Calculated properties

1. (110)-oriented VFe₄Pt₅ surface (space group P4/mmm), film thickness 7.6 Å: PBEsol (remark: doubtful) net magnetization 1.23 μB per atom
2. Sr₄MgZn₃ (space group Pmm2), neutral Va_{Zn} defect (7-fold site), 32 atoms per supercell, pure elements as reference: optPBE-vdW (remark: doubtful: it includes the strain energy of another functional's geometry) E_form 0.80 eV